Calculated properties

Calculations on aqueous [Sn(C3H3O4)(H2O)3]⁺ (distorted seesaw, singlet, ligand bound by 1 carboxyl O, protonated at carboxyl O; ligand, in any protonation state: malonate) with ωB97M-V/SMD//B3LYP-D4 with no outer waters yield a WBI of the Sn–O bond to the ligand's carboxyl group of 0.39, a WBI_min(Sn–OH2) of 0.21 and a maximum tin–water bond order (Wiberg) of 0.38.